Calculated properties

- α-germanium selenide, sheet, 4 layers: r²SCAN+rVV10 hole effective mass (harmonic mean over directions) 0.323 m₀
- cubic SrTiO3 [Pm-3m]: r2SCAN (remark: doubtful) hole effective mass (harmonic mean over directions) 1.157 m₀
- Rb$_{2}$H$_{4}$ZnCdO$_{2}$I$_{6}$ [P1, triclinic]: PBEsol hole effective mass (harmonic mean over directions) 0.827 m₀, RbH$_{2}$CdOI$_{3}$–RbH$_{2}$ZnOI$_{3}$ mixing energy (Cc endmembers as reference) -0.710 meV/atom
- 1T-HfS2 [P-3m1], sheet, 4 layers: PBE hole effective mass (harmonic mean over directions) 2.611 m₀
- Al$_{2}$InScO$_{6}$ [R3, rhombohedral]: PBEsol (remark: doubtful) hole effective mass (harmonic mean over directions) 4.891 m₀
- InAl2AsSb2 [Cm]: r2SCAN (remark: doubtful) hole effective mass (harmonic mean over directions) 0.172 m₀
- Al$_{4}$As$_{3}$P [P-43m, cubic]: LDA hole effective mass (harmonic mean over directions) 0.243 m₀
- ZrHf$_{2}$S$_{4}$Te$_{2}$ [C2/m, monoclinic], sheet, 2 layers: r2SCAN hole effective mass (harmonic mean over directions) 0.245 m₀
- HfGeSi$_{4}$N$_{8}$ [I-4, tetragonal]: PW91 (remark: doubtful) hole effective mass (harmonic mean over directions) 2.221 m₀
- CdZn$_{2}$Mg$_{4}$O$_{7}$ [C2/m, monoclinic]: PBE hole effective mass (harmonic mean over directions) 1.276 m₀, Mg$_{4}$Zn$_{3}$O$_{7}$–Mg$_{4}$Cd$_{3}$O$_{7}$ mixing energy (C2/m endmembers as reference) 17.21 meV/atom
- GaAl$_{3}$In$_{4}$S$_{4}$Se$_{4}$ [Pm, monoclinic]: PBE+D3(BJ) hole effective mass (harmonic mean over directions) 0.329 m₀, InGaSSe–InAlSSe mixing energy (Pm endmembers as reference) -1.471 meV/atom
- vacancy-ordered double perovskite rubidium hexachloropalladate: PBEsol (remark: doubtful) hole effective mass (harmonic mean over directions) 1.487 m₀